Simulation summary

[evGW0@r2SCAN] ZrPtSSe3 in Pm, #6, neutral platinum antisite on the zirconium site (Pt_Zr), 24-atom host supercell: calculated maximum gap around the Fermi energy = 1.038 eV, calculated E_LUMO − E_HOMO = 1.038 eV
[HSE06] CdHg2SeTe2 in Imm2, neutral Te vacancy (next to 2 Cd and 2 Hg), 30-atom cell: calculated maximum gap around the Fermi energy = 0.900 eV, calculated E_LUMO − E_HOMO = 0.900 eV